{"formula": "MnNi5", "sg": "P-62m", "case": "-0.75% biaxial strain in the (0001) plane", "xc": "MEAM (force field)", "strain energy [meV/atom]": 1.563, "mean in-plane stress σ∥ (positive = tensile) [GPa]": -3.033}